Simulation summary

compound  case  method  remark  W 4f7/2 XPS peak position on a Fermi-referenced binding-energy scale calibrated with one measured line [eV]  W 4f7/2 BE shift from the substrate signal [eV]
adsorbate-free W (110) facet  surface W atom (bonded to 10 W, and to Br and Hf of the adsorbate; level with the adsorbate-free surface's top heavy atom; one of 4 alike) beside reacted HfBr4 (split into Br2Hf (on W) and 2 × Br (on W)), θ = 0.88 nm⁻²  PBEsol ΔSCF on r2SCAN+rVV10 geometries  its lab check passed, but had no case like this; other products may be lower  31.10  -0.29